formula; symmetry; case; theory; remark; mean electron effective mass [m_e]
monoclinic C₂H₁₂Ga₂N₂; P2₁/c; -; r²SCAN+D3(BJ); doubtful; 1.14
Mg2ZnCdSeTe3; Pm; -; EV93; -; 0.18
rhombohedral PbGe₃Te₄; R3̄m; -; PBEsol; -; 0.07
cubic SiCl₄; I4̄3m; at 1.5 GPa; r²SCAN+D4; -; 0.85
orthorhombic CClN; Pmmn; -; r²SCAN+D3(BJ); -; 0.91
monoclinic HfZrMo₄O₁₆; C2; -0.5% biaxial strain in the (001) plane; r²SCAN; -; 1.62
SnMgSSe; -; nanosheet, +2.25% biaxial strain in its plane; r²SCAN; -; 0.23
KIrTe2; P-3m1; -; mBJ; -; 0.37